We ran PBE on cubic magnesium stannide (remark: doubtful) and found that its VRH shear modulus G is 28.61 GPa, its Young's modulus (Voigt–Reuss–Hill average) is 69.35 GPa, its elastic stiffness c11 is 70.51 GPa, its elastic stiffness c12 is 24.96 GPa, its elastic stiffness c44 is 33.32 GPa and its VRH Poisson's ratio is 0.212. Experimentally, it has a shear modulus of 34.2 GPa (Voigt average from measured stiffnesses), a C11 of 82 GPa, a C12 of 20.8 GPa (300 K) and a C44 of 36.6 GPa (300 K).
We ran MACE-MPA-0 (machine-learned potential) on LaRu₃As₂ in P6/mmm and found that its VRH shear modulus G is 73.67 GPa, its Young's modulus (Voigt–Reuss–Hill average) is 190.7 GPa, its elastic stiffness c11 is 238.1 GPa, its elastic stiffness c12 is 86.93 GPa, its elastic stiffness c13 is 109.2 GPa and its elastic stiffness c33 is 328.6 GPa.
When rock-salt neodymium monoselenide is calculated with MACE-MPA-0 (machine-learned potential), the VRH shear modulus G is 27.01 GPa, the Young's modulus (Voigt–Reuss–Hill average) is 71.58 GPa, the elastic stiffness c11 is 171.3 GPa, the elastic stiffness c12 is 16.70 GPa, the elastic stiffness c44 is 10.88 GPa and the VRH Poisson's ratio is 0.325.
We ran PET-OMat-S+D3(BJ) (machine-learned potential) on ordered In₀.₂₅Ga₀.₇₅Te in P3m1 and found that its VRH shear modulus G is 16.37 GPa, its Young's modulus (Voigt–Reuss–Hill average) is 41.02 GPa, its elastic stiffness c11 is 65.54 GPa, its elastic stiffness c12 is 21.45 GPa, its elastic stiffness c13 is 12.30 GPa and its elastic stiffness c33 is 38.03 GPa.